Simulation summary

* rocksalt-structured MgO/ZnO superlattice with (110) interfaces, 3 and 1 cation planes in turn, stress-free, space group Pmmm: r2SCAN+rVV10 (remark: not checked against measurements) mean magnesium–ligand distance 2.098 Å, minimum bond length around Mg 2.079 Å, effective coordination number (ECoN) of Mg 6, maximum atomic displacement of Mg relative to its ideal position 0.00 Å, mean zinc–ligand distance 2.119 Å, minimum bond length around Zn 2.102 Å